Calculated properties

| formula | space group | experiment | method | remark | result |
|---|---|---|---|---|---|
| cubic NaAgLiRhH6 | #216 | - | r2SCAN | - | mass density 4.605 g/cm³; average nearest-neighbor distance 1.844 Å; a 7.087 Å; average distance from Na to its 12 nearest neighbors 2.509 Å; average distance from Ag to its 12 nearest neighbors 2.509 Å |
| defect chalcopyrite HgAl2Te4 | - | density 5.81 g/cm³ (defect chalcopyrite (uncertain)), a = 6.004, c = 12.11 Å (defect chalcopyrite (uncertain), 298 K) | PBEsol | - | mass density 5.728 g/cm³; average nearest-neighbor distance 2.663 Å; a 6.129 Å; unit-cell parameter c 11.80 Å; average of the 4 shortest interatomic distances from the Hg site 2.823 Å |
| AlSc3O6 | R3 | - | r2SCAN | - | mass density 3.969 g/cm³; average nearest-neighbor distance 1.973 Å; a 5.197 Å; unit-cell parameter c 13.84 Å; average of the 3 shortest interatomic distances from the Al site 1.903 Å |
| orthorhombic TaTi3C2Si2 | #25 | - | r2SCAN | - | mass density 6.084 g/cm³; average nearest-neighbor distance 2.277 Å; a 3.001 Å; unit cell dimension b 5.693 Å; unit-cell parameter c 6.465 Å; average of the 2 shortest interatomic distances from the Ta site 2.165 Å |
| rhombohedral Au2CuPd2Sn | #160 | - | PBEsol | - | mass density 12.89 g/cm³; average nearest-neighbor distance 2.584 Å; a 4.328 Å; unit-cell parameter c 18.80 Å; first-shell ⟨d⟩ at the Pd site 2.756 Å |
| tetragonal In3As2P | #119 | - | PBEsol | - | mass density 5.331 g/cm³; average nearest-neighbor distance 2.597 Å; a 4.261 Å; unit-cell parameter c 18.02 Å; average of the 4 shortest interatomic distances from the P site 2.568 Å |
| TaWN2 | Cmc21 | - | PBEsol | - | mass density 15.73 g/cm³; average nearest-neighbor distance 2.190 Å; a 5.727 Å; unit cell dimension b 5.781 Å; unit-cell parameter c 5.009 Å; average of the 6 shortest interatomic distances from the W site 2.201 Å |
| V2Rh2ZnIn | P4mm | - | r2SCAN | - | mass density 8.929 g/cm³; average nearest-neighbor distance 2.616 Å; average distance from Zn to its 14 nearest neighbors 3.018 Å; average distance from In to its 14 nearest neighbors 3.091 Å |
| trigonal Hf2VSe4Te2 | #156 | - | r²SCAN+D3(BJ) | - | mass density 7.043 g/cm³; average nearest-neighbor distance 2.659 Å; a 3.737 Å; unit-cell parameter c 19.09 Å; average of the 6 shortest interatomic distances from the V site 2.646 Å |
| Ba4N2FCl | R-3m | - | r2SCAN | - | mass density 5.187 g/cm³; average nearest-neighbor distance 2.861 Å; a 4.048 Å; unit-cell parameter c 42.76 Å; average of the 6 shortest interatomic distances from the Cl site 3.324 Å |
| tetragonal ScPdIn2 | #123 | - | r2SCAN | - | mass density 7.971 g/cm³; average nearest-neighbor distance 2.899 Å; a 3.276 Å; unit-cell parameter c 7.394 Å; average of the 12 shortest interatomic distances from the Sc site 3.164 Å |
| InGa3Al2As6 | Pmm2 | - | r2SCAN | - | mass density 4.835 g/cm³; average nearest-neighbor distance 2.468 Å; a 4.058 Å; unit cell dimension b 12.20 Å; unit-cell parameter c 5.743 Å; average of the 4 shortest interatomic distances from the As site 2.488 Å |
| Ag3Al | Pm-3m | Ag3Al (Mn type (cP20), P4332): density 8.7 g/cm³ | r2SCAN | - | mass density 8.743 g/cm³; average nearest-neighbor distance 2.866 Å; a 4.053 Å; average of the 12 shortest interatomic distances from the Al site 2.866 Å |
| monoclinic CrIr3 | #10 | - | r2SCAN | not the ground state | mass density 18.77 g/cm³; average nearest-neighbor distance 2.692 Å; a 4.645 Å; unit cell dimension b 2.721 Å; unit-cell parameter c 4.653 Å; angle β between the conventional lattice vectors a and c 109.0 deg |
| orthorhombic Ca2EuLa3Zn3In3 | #44 | - | PBEsol | - | mass density 6.089 g/cm³; average nearest-neighbor distance 3.249 Å; a 5.340 Å; unit cell dimension b 16.05 Å; unit-cell parameter c 7.570 Å; average distance from Ca to its 8 nearest neighbors 3.253 Å |
| HfTaZnGa | I-4m2 | - | r2SCAN | - | mass density 12.21 g/cm³; average nearest-neighbor distance 2.858 Å; a 4.120 Å; unit-cell parameter c 7.924 Å; average of the 12 shortest interatomic distances from the Ta site 2.876 Å |